| Compound | Case | Functional | Remark | log10 of the forward rate constant from the adsorbed state (s⁻¹) at 250 °C |
|---|---|---|---|---|
| amorphous SiO2 with 4.1 OH/nm² | reaction O-H* + HfCp(NMe2)3 → O-Hf(C5H5)(NMe2)2* + HNMe2 (HfCp(NMe2)3 = (cyclopentadienyl)tris(dimethylamido)hafnium) at a full inhibitor layer of butylphosphonic acid (bound by BuPO3H2 + OH* → PC4H10O3* + H2O; 3.4 per nm²), less one molecule per cell,, 1.45 nm² surface unit cell, gas-phase pressure of 10 Pa | transition-state theory on HSE06-D3(BJ)//r²SCAN+rVV10 | not checked against measurements; a spectator ligand has slipped on or left its metal; one patch of a glass that a learned potential made; the slab has a lower form; with estimated vibrations | -2.7 |
| amorphous Al2O3 with 7.2 OH per nm² | reaction SiMe3Cl → SiMe3* + Cl* (SiMe3Cl = chlorotrimethylsilane), 1.11 nm² cell, gas at 10 Pa | transition-state theory on ωB97M-V//r²SCAN+rVV10 | r2SCAN+rVV10 missed its lab check on sticking probabilities; one patch of a glass that a learned potential made; the slab has a lower form; with estimated vibrations | 0.0 |
| bare ruthenium(0001) | reaction [C5H7O2]* + Ru(chd)(CO)3 → [C5H7O2]Ru(chd)(CO)2* + CO (Ru(chd)(CO)3 = tricarbonyl(1,3-cyclohexadiene)ruthenium) at a full inhibitor layer of acetylacetone (enol) (bound by Hacac → C5H7O2* + ½ H2; 2.5 per nm²), 1.57 nm² surface unit cell, gas-phase pressure of 10 Pa | transition-state theory on optB88-vdW//r²SCAN+rVV10 | not checked against measurements; an unconfirmed saddle; with estimated vibrations | -6.2 |
| bare tungsten(110) | reaction Hf(MeCp)2Me(OMe) → Hf(MeCp)2(OMe)* + Me* (Hf(MeCp)2Me(OMe) = methoxo(methyl)bis(methylcyclopentadienyl)hafnium) at a full inhibitor layer of pyridine (bound by pyridine → C5H4N* + ½ H2; 4.7 per nm²), less one molecule per cell,, 1.48 nm² surface unit cell, gas-phase pressure of 10 Pa | transition-state theory on optB88-vdW//r²SCAN+rVV10 | not checked against measurements; with estimated vibrations | -10.1 |
| β-Si3N4(0001) with 6.0 Cl and 6.0 NH per nm² | reaction aniline → NHPh* + H* (by N-H scission, opening one of the surface's Si-N bonds), 1.50 nm² cell, gas at 10 Pa | transition-state theory on HSE06-D3(BJ)//r²SCAN+rVV10 | r2SCAN+rVV10 missed its lab check on sticking probabilities; a higher saddle may lie on the way; with estimated vibrations | -15.9 |
| amorphous HfO2 with 6.7 OH/nm² | reaction O-H* + HfCl4 → O-HfCl3* + HCl at a full inhibitor layer of 2,2,6,6-tetramethyl-3,5-heptanedione (enol) (bound by Hthd + OH* → C11H19O2* + H2O; 1.7 per nm²), 1.19 nm² surface unit cell, gas-phase pressure of 10 Pa | transition-state theory on rev-vdW-DF2//r²SCAN+rVV10 | not checked against measurements; a surface atom is drawn up, over an unknown barrier; an unconfirmed saddle; one patch of a glass that a learned potential made; with estimated vibrations | 2.4 |